Simulation summary

compound	space group	functional	mean atomic volume [Å^3/atom]
ZrV5C6	P4/mmm	PET-MAD-S 1.6 (machine-learned potential)	10